DFT results

PET-MAD-S 1.6+D3(BJ) (machine-learned potential) predicts that InBiSe₃ (R3m) has a volume of 26.7 Å³/atom.

PET-OMat-S (machine-learned potential) gives zinc-blende HfC (F4̄3m) a volume of 16.0 Å³/atom.

SevenNet-l3i5+D3(BJ) (machine-learned potential) predicts that GaAlInYO₆ (R3) has a volume of 11.3 Å³/atom.

SevenNet-l3i5 (machine-learned potential) gives AlGa₃P₃As (Cm) a volume of 21.4 Å³/atom.

GGA-PBEsol gives Sn₂CGe (R3m) a volume of 21.8 Å³/atom.

revTPSS predicts that Ti₂ZrHfGe₄Si₄ (C222) has a volume of 15.7 Å³/atom.

PW91 predicts that HfTi2Zr3N4 (Cm) has a volume of 13.6 Å³/atom.

PET-OMAD-S (machine-learned potential) predicts that InAl₃AsBi₃ (Cm) has a volume of 30.7 Å³/atom.